GaAl2As3 (space group Cc) (at T = 300 K) was studied in r²SCAN, where its lattice thermal conductivity (a) equals 42 W/(m K), its lattice thermal conductivity (b) equals 38 W/(m K) and its lattice thermal conductivity (c) equals 42 W/(m K).
BiTeCl (space group P63mc) (at T = 300 K) was studied in r2SCAN+rVV10, where its lattice thermal conductivity equals 2.5 W/(m K), its isotopically pure lattice thermal conductivity equals 2.5 W/(m K), its lattice thermal conductivity in 100 nm grains equals 1.7 W/(m K), its lattice thermal diffusivity equals 2.0 mm²/s, its isochoric heat capacity equals 1.23 MJ/(m³ K) and its heat capacity weighted anharmonic linewidth percent of frequency equals 2.6.